First-principles data

compound  case  method  remark  oxygen-17 quadrupolar coupling C_Q [MHz]
amorphous InGaZnO4 (cooled at 3 K/ps)  O atom (bonded to 2 In and 1 Ga; 3.68 Å from the defect) at an O vacancy holding one H (charge -1; as H on metal; the missing O was bonded to 1 Ga and 3 Zn; nearest metals Zn at 2.0 Å, Ga at 2.0 Å, In at 2.1 Å, Zn at 2.8 Å and Ga at 2.9 Å)  HSE06 on r2SCAN geometries  such values missed their lab check; a learned potential made the glass; metals trap two of the electrons, and in HSE06 such forms are almost never as stable as charge +1  2.56